DFT results

We ran RPBE at r2SCAN's lattice on F on O's site next to Ti on Hf's site in HfSiO4 (I41/amd) (charge +1, Cs symmetry) and found that its F-Si bond distance at the defect site is 1.662 angstrom.
When polar orthorhombic (Pca21) ZrO2 with Gd on 12.5% of the cation sites and compensating vacancies on 3.12% of the O sites (stress-free, one quasi-random Zr28Gd4O62 cell, single domain, axis 1 the long one and 3 along the polarization as counted from fluorite) is calculated with r2SCAN+rVV10 (remark: not checked against measurements; a more distorted form of the stress-free polar phase is lower), the elastic stiffness coefficient c44 (Voigt notation) is 69 GPa, the elastic stiffness coefficient c55 (Voigt notation) is 66 GPa and the elastic stiffness coefficient c66 (Voigt notation) is 97 GPa.